When W4Fe4Si3As (P-43m) (temperature: 300) is calculated with r2SCAN, the share of the heat-carrying phonons' scattering that is by four-phonon collisions at 300 K by the Boltzmann equation in r2SCAN is 1.0 % and the free path beyond which half of the heat is carried at 300 K by the Boltzmann equation in r2SCAN is 129.4 nm.